Ti₂SrSi₂ (P-3m1, no. 164) was studied in PET-OMat-S (machine-learned potential) (remark: without LO-TO splitting), where its highest-frequency Γ mode without LO–TO splitting equals 317 cm-1.